{"formula": "C16H28N2S2Zn", "sg": "C2", "xc": "r2SCAN", "electron effective mass [electron masses]": 3.27}
{"formula": "Ti4O5", "sg": "I4/m, #87", "case": "+2% biaxial strain in the (001) plane", "xc": "HSE12s", "calculated band gap [eV]": 0.0}
{"formula": "titanium(III) oxide (Ti2O3)", "sg": "Ia-3, #206", "case": "on the lattice of Mn2O3", "xc": "PBEsol", "density of states within about 0.4 eV of the Fermi level [states/eV per atom]": 0.714, "spin polarisation near the Fermi level [%]": 40.74, "shear modulus (Hill average) [GPa]": 60.85, "Young's modulus (Hill average) [GPa]": 167.0, "elastic constant C11 [GPa]": 294.3, "elastic constant C12 [GPa]": 180.0, "experiment": "unstrained Ti2O3 (R-3c): shear modulus = 94.5 GPa"}
{"formula": "BaNiCl6", "sg": "R-3m", "xc": "BEEF-vdW", "onset of strong absorption (10 per μm) [eV]": 0.851, "reflectance at 589 nm [%]": 6.710, "refractive index at 589 nm": 1.292, "extinction coefficient at 589 nm": 0.535, "refractive index at 193 nm": 2.045, "extinction coefficient at 193 nm": 0.388}
{"formula": "InMnOSe", "sg": "P4/nmm", "xc": "PET-OMat-S (machine-learned potential)", "remark": "without LO-TO splitting", "highest zone-center phonon [cm⁻¹]": 432}
{"formula": "NpSn3", "sg": "Pm-3m, #221", "xc": "r2SCAN", "density of states within about 0.4 eV of the Fermi level [states/eV per atom]": 0.815, "largest spin moment on one atom [μB]": 3.964, "experiment": "ordered moment = 0.3 μB (AuCu3 type, for Np, Mössbauer resonance)"}
{"formula": "RuNi5", "sg": "Amm2, #38", "case": "+3.6% biaxial strain in the (010) plane, other dimensions held", "xc": "PBEsol", "magnetic moment [μB per atom]": 0.6}
{"formula": "Ni3Pd3AgBi", "sg": "Amm2, #38", "case": "spins ferromagnetic", "xc": "r2SCAN", "magnetic moment [μB per atom]": 0.2}
{"formula": "silver dicyanamide (AgC2N3)", "sg": "Pnma, #62", "case": "+1.5% biaxial strain in the (001) plane", "xc": "PBEsol", "calculated band gap [eV]": 3.3}
{"formula": "ZrV5", "sg": "Cmmm", "xc": "MACE-MPA-0 (machine-learned potential)", "volume [Å³ per atom]": 15}
{"formula": "FrKNaBi", "sg": "P-3m1", "xc": "PBEsol", "volume [Å³ per atom]": 44}
{"formula": "As2S2Se", "sg": "R-3m, #166", "case": "+1.5% biaxial strain in the (0001) plane", "xc": "r²SCAN+D3(BJ)", "calculated smallest direct gap [eV]": 0.923}
{"formula": "CdScRhPt", "sg": "F-43m, #216", "xc": "PBEsol+DMFT", "largest lasting moment of a d shell in the paramagnet [μB]": 0.077, "largest instantaneous moment of a d shell [μB]": 1.119, "mass enhancement of the quasiparticles": 1.074}
{"formula": "PbHg2ZnTe4", "sg": "R3m, #160", "xc": "LDA", "remark": "doubtful: it includes the strain energy of another functional's geometry", "formation energy [eV per atom]": -0.2}
{"formula": "LiNbCoAl", "sg": "P-43m, #215", "xc": "LDA", "remark": "doubtful: it includes the strain energy of another functional's geometry", "energy relative to the F-43m order [meV/atom]": 186.4}
{"formula": "Hf6AlGaN", "sg": "P3m1, #156", "xc": "PBEsol", "remark": "without LO-TO splitting", "highest zone-center phonon [cm⁻¹]": 518}